PBEsol run on hydroxylated (101) face of α-cristobalite SiO2 with 4.9 OH nm⁻² present as single silanols, band of the antisymmetric Hf-N stretch of N bonded to two C and Hf (mixed with the rock of CH3 bonded to N; symmetric N-C stretch of CH3 bonded to N; one mode per cell) at the reacting site after the step Zn-O-H* + Hf(NMe2)4 → Zn-O-Hf(NMe2)3* + HNMe2 (earlier: ZnMe2 binds at O-H and loses Me as CH4, then H2O replaces the grafted group's Me with OH, releasing CH4), cell area 1.6 nm² (remark: the product may have lower forms) finished: mean length of the stretching bonds = 2.020 Å
r2SCAN+rVV10 run on OH-terminated amorphous InGaZnO4 (6.9 OH nm⁻²), band of the symmetric N-C stretch of CH2 bonded to C and N (mixed with the C-C stretch of CH3 bonded to C; rock of CH3 bonded to C; the higher in wavenumber of 2 such; one mode per cell) at the reacting site before the step O-SiH2(NEt2)* + H2O → O-SiH2(OH)* + HNEt2 (earlier: SiH2(NEt2)2 binds at O-H and loses NEt2 as HNEt2), cell area 1.2 nm² (remark: one small patch, and a learned potential made the glass) finished: mean length of the stretching bonds = 1.472 Å, Cartesian force constant between the bond's two atoms (along the bond) = 17.3 eV/Å², share of the named motion in the band = 31 %
rev-vdW-DF2 run on β-Si3N4(0001) with 6.0 NH2 and 6.0 NH per nm², band of the symmetric N-H stretch of hydrogen-bonded NH2 bonded to Si (one mode per cell) at the reacting site after the step Ru(chd)(CO)3 → Ru(chd)(CO)2* + CO (chd = 1,3-cyclohexadiene), 1.5 nm² cell (remark: the product may have lower forms) finished: mean length of the stretching bonds = 1.017 Å
PBEsol run on hydroxylated α-Al2O3(0001), with 15.3 bridging OH per nm², band of the O-H stretch of hydrogen-bonded OH bonded to two Al (the higher in wavenumber of 2 such; 3 modes per cell) at the reacting site after the step O-H* + Si(nPr)Cl3 → O-Si(nPr)Cl2* + HCl, 1.4 nm² cell (remark: the product may have lower forms) finished: mean length of the stretching bonds = 0.976 Å